Simulation summary

Crystal	Case	Functional	Remark	Result
interface between SiO2 and Si(001)	Si dangling bond (backed by three Si, a model of the Pb1 centre) with B in place of the Si near the interface, located in Si, interface 2 at a distance of 0.7 Å	TASK	one site in one model; the same calculation in HSE06 missed its lab check	transition level above valence band of Si (0/-1) 0.71 eV
unsaturated bond on a Si atom bonded to three other Si atoms, close to the interface of HfSiO4 on Si(001)	0.6 Å from the bottom HfSiO4/Si(001) interface (interface 2), on the Si side	r²SCAN	one site in one model; one charge is only metastable; the same calculation in HSE06 failed its lab check	transition level above valence band of Si (+1/0) -0.18 eV
Si4O5N2 on Si(001)	Si dangling bond (backed by three Si, a centre of the Pb family) near the interface, 0.9 Å into the Si from interface 1	HSE06	one site in one model; one charge is only metastable; this method failed its lab check	transition level above valence band of Si (+1/0) -0.16 eV
O vacancy with added 2 H near the interface of HfO2 on Si(001)	0.3 Å into the amorphous HfO2 from interface 1, the upper (001) face of Si against HfO2	TASK	one site in one model; one charge is only metastable; the passivant doesn't stay bonded at the defect; its depth differs with its charge; the same calculation in HSE06 missed its lab check	transition level above valence band of Si (+4/+3) -0.18 eV; transition level above valence band of Si (+4/+2) -0.50 eV; transition level above valence band of Si (+3/+2) -0.83 eV; transition level above valence band of Si (+2/+1) 2.19 eV
H_i in the interfacial region of Al2O3 on Si(001)	1.5 Å into the amorphous Al2O3 from interface 2, the lower (001) face of Si against Al2O3, bonded to 1 O at charge +1, bonded to 1 Si at charge -1	HSE06	one site in one model; its depth differs with its charge; this method missed its lab check	transition level above valence band of Si (+1/-1) 0.92 eV; transition level below conduction band of Si (+1/-1) 0.21 eV; transition level above valence band of amorphous Al2O3 (+1/-1) 4.22 eV; transition level below conduction band of amorphous Al2O3 (+1/-1) 1.21 eV
interstitial H near the interface of Hf0.5Zr0.5O2/SiO2 on Si(001)	4.8 Å into the amorphous Hf0.5Zr0.5O2 from interface 2, the first interface of SiO2 with Hf0.5Zr0.5O2, bonded to 1 O at charge +1, bonded to 1 Hf + 2 Zr at charge -1	HISS	one site in one model; the same calculation in HSE06 missed its lab check	transition level above valence band of Si (+1/-1) 0.40 eV
V_N defect in the interface region of Si3N4 on Si(001)	distance to interface 1 = 0.3 Å, in a-Si3N4, Si coordination number 3	HSE06	one site in one model; a nearby site is lower; a lower state of another sort isn't counted; the carrier is trapped on other atoms nearby; the defect moves or rebonds away from this site; not converged with the cell's size; this method missed its lab check	transition level above valence band of Si (+1/0) 0.00 eV; transition level below conduction band of Si (+1/0) 1.12 eV; transition level above valence band of amorphous Si3N4 (+1/0) 1.50 eV; transition level below conduction band of amorphous Si3N4 (+1/0) 2.94 eV